Computed values

When Ge1 Hf2 Si3 Zr2 in No. 6 is calculated with SevenNet-l3i5 (machine-learned potential), the shear modulus (Hill average) is 58.85 GPa and the Young's modulus (Hill average) is 152.9 GPa.
When Al2 Co1 Ru1 in No. 123 is calculated with SevenNet-0 (machine-learned potential), the shear modulus (Hill average) is 55.81 GPa, the Young's modulus (Hill average) is 152.8 GPa, the elastic constant C11 is 253.3 GPa, the elastic constant C12 is 169.6 GPa, the elastic constant C13 is 168.2 GPa and the elastic constant C33 is 232.1 GPa.
We ran PET-OMat-S (machine-learned potential) on Ga3Ge2 in P4/mbm and found that its shear modulus (Hill average) is 17.06 GPa, its Young's modulus (Hill average) is 46.07 GPa, its elastic constant C11 is 81.59 GPa, its elastic constant C12 is 53.73 GPa, its elastic constant C13 is 39.36 GPa and its elastic constant C33 is 54.08 GPa.
We ran SevenNet-l3i5 (machine-learned potential) on SnSi3 in P-4m2 (on the lattice of GeSi3) and found that its shear modulus (Hill average) is 26.63 GPa, its Young's modulus (Hill average) is 73.50 GPa, its elastic constant C11 is 151.2 GPa, its elastic constant C12 is 79.84 GPa, its elastic constant C13 is 84.89 GPa and its elastic constant C33 is 121.3 GPa.
When Ge1 Hf2 O8 Si1 in No. 82 is calculated with MACE-MPA-0 (machine-learned potential), the shear modulus (Hill average) is 96.49 GPa, the Young's modulus (Hill average) is 253.0 GPa, the elastic constant C11 is 411.2 GPa, the elastic constant C12 is 168.2 GPa, the elastic constant C13 is 140.2 GPa and the elastic constant C33 is 312.1 GPa.
When O3 Si1 Sn1 in No. 8 is calculated with SevenNet-l3i5+D3(BJ) (machine-learned potential), the shear modulus (Hill average) is 37.04 GPa, the Young's modulus (Hill average) is 93.16 GPa, the Poisson's ratio (Hill average) is 0.258, the longitudinal speed of sound in a polycrystal is 4.716 km/s, the transverse speed of sound in a polycrystal is 2.694 km/s and the elastic Debye temperature is 382.2 K.
When TaCu in P-6m2 is calculated with PET-OMat-S (machine-learned potential), the shear modulus (Hill average) is 29.80 GPa, the Young's modulus (Hill average) is 84.19 GPa, the elastic constant C11 is 206.5 GPa, the elastic constant C12 is 192.8 GPa, the elastic constant C13 is 91.73 GPa and the elastic constant C33 is 282.7 GPa.
We ran MEAM (force field) on Fe3 Mn1 in No. 10 and found that its shear modulus (Hill average) is 80.10 GPa, its Young's modulus (Hill average) is 205.9 GPa, its Poisson's ratio (Hill average) is 0.285, its longitudinal speed of sound in a polycrystal is 5.853 km/s, its transverse speed of sound in a polycrystal is 3.207 km/s and its elastic Debye temperature is 466.8 K.